When BaLa2CuS4 [Cmcm] is calculated with r2SCAN+rVV10, the resistivity–mean free path product along the worst axis is 130 ×10⁻¹⁶ Ω m².
When SrAu2SiTe4 [I222] is calculated with r2SCAN shifted to the HSE06 gap + spin-orbit coupling, the n (E ∥ a, λ = 589 nm) is 4.16, the real part of the refractive index for E ∥ b at 589 nm is 3.34 and the index of refraction for c-polarized light (589 nm) is 3.72.